Q: What does r2SCAN+rVV10 give for a FeNi₃(100) (Pm3̄m)/MgSc₂S₄(100) (Fd3̄m) stack (remark: this method failed a lab check: work of separation)?
A: The interface separation energy is 1.90 J/m^2.

Task: estimate the r2SCAN+rVV10 result for Fm-3m Ag(111) on Cmcm CsCuO(110).
Answer: shortest film–substrate distance 3.44 angstrom and interface dipole potential 2.67 eV

Task: estimate the r2SCAN+rVV10 with HSE06 band edges result for WSe2 on BiBrTe.
Answer: conduction band lineup (top layer measured from the bottom layer) 0.968 eV

Q: What does r²SCAN give for thortveitite-type indium disilicate?
A: The calculated density is 5.01 g/cc, the formation energy with respect to competing phases is -22 meV/atom and the cohesive energy (E_coh) is 5.60 eV/atom.
Experimentally, it has a density of 5112 kg/m³.

Q: What does r²SCAN give for B2 TiFe?
A: The magnetic moment per atom is 0.0 μ_B/atom.

Q: What does r2SCAN+rVV10 give for a Cu(100) (Fm3̄m)/ZnIn₂Se₄(100) (I4̄) stack?
A: The shortest film–substrate distance is 2.34 angstrom and the interface dipole potential is -0.919 eV.

Task: estimate the r2SCAN+rVV10 with HSE06 band edges result for the Sm₂O₂Te(103) (I4/mmm)/InP(110) (F4̄3m) heterointerface (remark: 4f levels left out).
Answer: valence band lineup (film measured from the substrate) -0.222 eV and conduction band lineup (film measured from the substrate) 0.422 eV

Q: What does r2SCAN+rVV10 give for a Pd(111) (Fm3̄m)/CaO(100) (Fm3̄m) stack (remark: this method failed a lab check: work of separation)?
A: The interface separation energy is 1.27 J/m^2.

Task: estimate the HSE06+SOC result for the junction between GaSb and InP₁₋ₓSbₓ (x = 0.5625) on a (001) GaSb substrate.
Answer: conduction band lineup (second layer measured from the first layer) -0.405 eV, valence band lineup (first layer measured from the second layer) 0.192 eV, calculated E_g(first layer) 0.589 eV and calculated E_g(second layer) 0.376 eV

Q: What does r2SCAN+rVV10 give for a W₂B(001) (I4/mcm)/SrSnO₃(010) (Pnma) stack?
A: The shortest film–substrate distance is 2.04 angstrom and the interface dipole potential is 1.28 eV.

Task: estimate the r²SCAN result for Ti3InC2 (P63/mmc).
Answer: calculated density 5.84 g/cc, formation energy with respect to competing phases -16 meV/atom, cohesive energy (E_coh) 6.16 eV/atom and N(E_F) 0.28 per eV per atom

Q: What does r²SCAN give for Be₃Ca/SiO₂ (remark: a learned potential made the glass)?
A: The metal gate effective work function is 3.08 eV, the Φ_m of the separated electrode is 2.70 eV and the rigid work of separation is 2.42 J/m^2.